Computed values

HSE12 run on KCd2Zn2As3 (11-20) (space group R-3m), 4.2 Å slab finished: calculated Eg = 2.01 eV
GGA-PBEsol run on MgLa2Cu2 (space group P4/mbm) finished: calculated Eg = 0.00 eV
HSE06 hybrid DFT run on K2BC3N3 (space group Fdd2), (010) surface, 10.0 Å film finished: calculated Eg = 3.16 eV
HSE06 hybrid DFT run on PdAuBi6 (11-20) (space group R-3), 10.5 Å slab finished: calculated Eg = 0.00 eV